Computed values

At the DFT-r2SCAN level, orthorhombic Y2Mo3O12 [Pba2] shows a mean Bader charge (Y) of 2.35 e, a mean Bader charge (Mo) of 2.76 e and a mean Bader charge (O) of -1.08 e. At the DFT-r2SCAN level, Pd6PtZn [Fm-3m] shows a mean Bader charge (Pd) of -0.06 e, a mean Bader charge (Pt) of -0.25 e and a mean Bader charge (Zn) of 0.62 e. According to r2SCAN+rVV10, triclinic C30H34O8 [P-1] has a mean Bader charge (C) of 0.25 e, a mean Bader charge (H) of 0.05 e and a mean Bader charge (O) of -1.16 e. According to r2SCAN+rVV10, W(PO4)2 [P-3m1] has a mean Bader charge (W) of 3.32 e, a mean Bader charge (P) of 3.90 e and a mean Bader charge (O) of -1.39 e. According to DFT-r2SCAN, trigonal LaIn2Ge2 [P-3m1] has a mean Bader charge (La) of 1.50 e, a mean Bader charge (In) of 0.29 e and a mean Bader charge (Ge) of -1.04 e. According to r2SCAN+rVV10, BiPtTe [Pmn21] has a mean Bader charge (Bi) of 0.64 e, a mean Bader charge (Pt) of -0.66 e and a mean Bader charge (Te) of 0.02 e. According to DFT-r2SCAN, Sr2Pd6SiB [R-3m] has a mean Bader charge (Sr) of 1.40 e, a mean Bader charge (Pd) of -0.53 e, a mean Bader charge (Si) of 0.30 e and a mean Bader charge (B) of 0.05 e. At the DFT-r2SCAN level, orthorhombic Pb2MnPaS5 [Cmc21] shows a mean Bader charge (Pb) of 1.11 e, a mean Bader charge (Mn) of 1.20 e, a mean Bader charge (Pa) of 2.22 e and a mean Bader charge (S) of -1.13 e. At the r2SCAN+rVV10 level, trigonal CeAcUS6 [P-31c] shows a mean Bader charge (Ce) of 1.99 e, a mean Bader charge (Ac) of 2.18 e, a mean Bader charge (U) of 2.20 e and a mean Bader charge (S) of -1.06 e. According to r2SCAN+rVV10, Ba3Ge2As4 [C2/c] has a mean Bader charge (Ba) of 1.35 e, a mean Bader charge (Ge) of 0.37 e and a mean Bader charge (As) of -1.20 e. According to r2SCAN+U, tetragonal Bi2FeO6 [P42/mnm] has a mean Bader charge (Bi) of 2.45 e, a mean Bader charge (Fe) of 1.95 e and a mean Bader charge (O) of -1.14 e. According to DFT-r2SCAN, YIrAl [Pnma] has a mean Bader charge (Y) of 1.68 e, a mean Bader charge (Ir) of -3.26 e and a mean Bader charge (Al) of 1.58 e. At the DFT-r2SCAN level, rhombohedral Cu3Mn3S8 [R-3m] shows a mean Bader charge (Cu) of 0.68 e, a mean Bader charge (Mn) of 1.34 e and a mean Bader charge (S) of -0.76 e. According to DFT-r2SCAN, Ba2ScO3Br [P4/nmm] has a mean Bader charge (Ba) of 1.53 e, a mean Bader charge (Sc) of 2.01 e, a mean Bader charge (O) of -1.43 e and a mean Bader charge (Br) of -0.78 e. According to DFT-r2SCAN, orthorhombic Sc4As3Te [Cmmm] has a mean Bader charge (Sc) of 1.65 e, a mean Bader charge (As) of -1.76 e and a mean Bader charge (Te) of -1.32 e. According to DFT-r2SCAN, tetragonal YCu4In8 [I4/mmm] has a mean Bader charge (Y) of 1.55 e, a mean Bader charge (Cu) of -0.24 e and a mean Bader charge (In) of -0.08 e. According to DFT-r2SCAN, hexagonal TaNi6Al [P63/mmc] has a mean Bader charge (Ta) of 1.32 e, a mean Bader charge (Ni) of -0.56 e and a mean Bader charge (Al) of 2.06 e. At the DFT-r2SCAN level, hexagonal EuAg2Al3 [P6/mmm] shows a mean Bader charge (Eu) of 1.32 e, a mean Bader charge (Ag) of -1.36 e and a mean Bader charge (Al) of 0.47 e. At the r2SCAN+U level, monoclinic VPO4 [Cc] shows a mean Bader charge (V) of 2.06 e, a mean Bader charge (P) of 3.88 e and a mean Bader charge (O) of -1.49 e. According to r2SCAN+rVV10, orthorhombic TlCaCl3 [Cmcm] has a mean Bader charge (Tl) of 0.76 e, a mean Bader charge (Ca) of 1.59 e and a mean Bader charge (Cl) of -0.78 e. At the r2SCAN+U level, triclinic NaMgMn2O4 [P-1] shows a mean Bader charge (Na) of 0.85 e, a mean Bader charge (Mg) of 1.75 e, a mean Bader charge (Mn) of 1.62 e and a mean Bader charge (O) of -1.46 e. At the DFT-r2SCAN level, tetragonal Au5ZnSn [P4/mmm] shows a mean Bader charge (Au) of -0.28 e, a mean Bader charge (Zn) of 0.64 e and a mean Bader charge (Sn) of 0.79 e. At the r2SCAN+rVV10 level, monoclinic C26H28Cl2N4O2RuS2 [C2] shows a mean Bader charge (Cl) of -0.28 e. According to DFT-r2SCAN, La2AgO [Cmcm] has a mean Bader charge (La) of 1.22 e, a mean Bader charge (Ag) of -0.99 e and a mean Bader charge (O) of -1.45 e. According to r2SCAN+rVV10, rhombohedral PbAc2Br2 [R-3m] has a mean Bader charge (Pb) of -2.04 e, a mean Bader charge (Ac) of 1.83 e and a mean Bader charge (Br) of -0.81 e. At the DFT-r2SCAN level, ScAgZnSn [Pmmm] shows a mean Bader charge (Sc) of 1.47 e, a mean Bader charge (Ag) of -0.63 e, a mean Bader charge (Zn) of -0.18 e and a mean Bader charge (Sn) of -0.65 e. According to DFT-r2SCAN, monoclinic Zr6Sb2N [C2/m] has a mean Bader charge (Zr) of 0.93 e, a mean Bader charge (Sb) of -1.83 e and a mean Bader charge (N) of -1.94 e. According to DFT-r2SCAN, monoclinic TiPd4Pt [C2/m] has a mean Bader charge (Ti) of 1.61 e, a mean Bader charge (Pd) of -0.27 e and a mean Bader charge (Pt) of -0.51 e. At the DFT-r2SCAN level, tetragonal YIn2 [I41/amd] shows a mean Bader charge (Y) of 1.44 e and a mean Bader charge (In) of -0.72 e. At the DFT-r2SCAN level, ErNiGe2 [Cmcm] shows a mean Bader charge (Er) of 1.65 e, a mean Bader charge (Ni) of -0.60 e and a mean Bader charge (Ge) of -0.52 e. According to r2SCAN+rVV10, LiBaHoTe3 [Cmcm] has a mean Bader charge (Li) of 0.86 e, a mean Bader charge (Ba) of 1.43 e, a mean Bader charge (Ho) of 1.79 e and a mean Bader charge (Te) of -1.36 e. According to r2SCAN+rVV10, cubic Li6ZnI8 [Fm-3m] has a mean Bader charge (Li) of 0.91 e, a mean Bader charge (Zn) of 0.91 e and a mean Bader charge (I) of -0.79 e.